hafnium tantalum carbide (HfTa5C6) [#164] | TM | density of states within about 0.4 eV of the Fermi level 0.296 states/eV per atom
scandium cobalt silicide (Sc2CoSi2) [#12], V_{Sc}^{0} (10-fold site), 30-atom host supercell | r²SCAN | density of states within about 0.4 eV of the Fermi level 0.628 states/eV per atom
calcium palladium gallium germanide (CaPdGa2Ge) [#107], Ca_{Pd}^{0}, 25-atom host supercell | HSE06 | density of states within about 0.4 eV of the Fermi level 0.235 states/eV per atom
La4Ag2O [I4/mmm] | HSE06 | density of states within about 0.4 eV of the Fermi level 0.702 states/eV per atom
ordered La3AsSe0.5S1.5 [#12] | LDA | density of states within about 0.4 eV of the Fermi level 0.407 states/eV per atom
Ag3In5 [Pmm2] | r²SCAN | density of states within about 0.4 eV of the Fermi level 0.363 states/eV per atom
NbV5CoRh intermetallic [#25] | PBEsol | density of states within about 0.4 eV of the Fermi level 1.045 states/eV per atom | shear modulus (Hill average) 106.3 GPa | Young's modulus (Hill average) 275.6 GPa | highest zone-centre vibration of the computed cell 353.7 cm⁻¹ | energy of mixing from Nb6CoRh and V6CoRh in the Pm-3 structure 34.29 meV/atom | Poisson's ratio (Hill average) 0.297
calcium silicide (CaSi3) [#139], Al_{Si} (site 2 of 2), 1 out of 48 | r2SCAN+D3(BJ)-ATM | density of states within about 0.4 eV of the Fermi level 0.321 states/eV per atom
Ca2SrFeO6 [I4/m] | MS-PBEl (remark: doubtful) | density of states within about 0.4 eV of the Fermi level 0.130 states/eV per atom | spin polarisation near the Fermi level -99.66 %
Nb, Pt_{Nb}, 1 out of 32 | r²SCAN | density of states within about 0.4 eV of the Fermi level 1.249 states/eV per atom
Y5Ru2Ga intermetallic [#69], In_{Ga}, 1 out of 4 | PBEsol | density of states within about 0.4 eV of the Fermi level 0.779 states/eV per atom
Sr2Cu3O5 [Cmmm], C substituting for O (site 1 of 3), 5% C | PBEsol | density of states within about 0.4 eV of the Fermi level 0.340 states/eV per atom